Calculated properties

r2SCAN meta-GGA predicts that K2Mn3S4 (C222) has a calculated lowest direct bandgap of 2.27 eV.
r2SCAN meta-GGA gives SrEuRu4As4 (P4/mmm) a magnetic moment of 0.7 Bohr magnetons per atom.
GGA-PBE predicts that CeYCSe (R3m) has a bulk modulus of 91 GPa.
r²SCAN+rVV10 gives PaCCl3 (P-1) a heat of formation of -1.6 eV/atom.